Computed values

orthorhombic Ag₅PdBa₆(100) surface in Cmmm, 8.4 Å thick film
functional: r²SCAN
nearest-neighbor distance averaged over all atoms: 3.348 angstrom
height difference between the highest and lowest nuclei in the film: 5.915 angstrom
min. internuclear distance: 3.162 angstrom

HfCoPt2 in I4/mmm, (100) surface, 7.8 Å film
functional: PBEsol
nearest-neighbor distance averaged over all atoms: 2.665 angstrom
height difference between the highest and lowest nuclei in the film: 5.778 angstrom
min. internuclear distance: 2.580 angstrom

vacancy-ordered double perovskite PdRb₂Br₆(110) surface, 14.6 Å thick film
functional: HSE06
nearest-neighbor distance averaged over all atoms: 2.725 angstrom
height difference between the highest and lowest nuclei in the film: 14.57 angstrom
min. internuclear distance: 2.458 angstrom

rhombohedral Ga₂InBAs₄(11-20) surface in R3m, 7.8 Å thick film
functional: r²SCAN
nearest-neighbor distance averaged over all atoms: 2.312 angstrom
height difference between the highest and lowest nuclei in the film: 6.910 angstrom
min. internuclear distance: 2.032 angstrom

tetragonal Au₈V(001) surface in I4/mmm, 4.0 Å thick film
functional: r²SCAN
remark: not the ground state
nearest-neighbor distance averaged over all atoms: 2.825 angstrom
height difference between the highest and lowest nuclei in the film: 1.995 angstrom
min. internuclear distance: 2.794 angstrom

cubic AcSCl(110) surface in F-43m, 7.4 Å thick film
functional: HSE06
nearest-neighbor distance averaged over all atoms: 2.972 angstrom
height difference between the highest and lowest nuclei in the film: 5.545 angstrom
min. internuclear distance: 2.893 angstrom

monoclinic Pb₄Mg₃Se₇(110) surface in C2/m, 8.0 Å thick film
functional: HSE06
nearest-neighbor distance averaged over all atoms: 2.646 angstrom
height difference between the highest and lowest nuclei in the film: 8.364 angstrom
min. internuclear distance: 2.518 angstrom

tetragonal ordered In₀.₆Ga₀.₄Sb(100) surface in I-4m2, 4.5 Å thick film
functional: r²SCAN
nearest-neighbor distance averaged over all atoms: 2.697 angstrom
height difference between the highest and lowest nuclei in the film: 3.155 angstrom
min. internuclear distance: 2.609 angstrom

Hf6CoPd2 in Amm2, (010) surface, 13.7 Å film
functional: r²SCAN
nearest-neighbor distance averaged over all atoms: 2.653 angstrom
height difference between the highest and lowest nuclei in the film: 11.71 angstrom
min. internuclear distance: 2.510 angstrom

monoclinic HgK₂Cl₄(001) surface in C2/m, 6.9 Å thick film
functional: HSE06
nearest-neighbor distance averaged over all atoms: 2.769 angstrom
height difference between the highest and lowest nuclei in the film: 4.334 angstrom
min. internuclear distance: 2.390 angstrom

Ti4IrRh in P4/mmm, (101) surface, 11.6 Å film
functional: r²SCAN
nearest-neighbor distance averaged over all atoms: 2.598 angstrom
height difference between the highest and lowest nuclei in the film: 10.61 angstrom
min. internuclear distance: 2.482 angstrom

ScGeO, slab cut parallel to the (100) plane, about 7 Å thick, orientation given in the ordered crystal's axes, with lutetium in place of the outermost scandium
functional: PBEsol
nearest-neighbor distance averaged over all atoms: 2.226 angstrom
out-of-plane distance between the outermost atoms: 5.785 angstrom
separation between a replacement atom and the closest atom in the rest of the thin film: 2.097 angstrom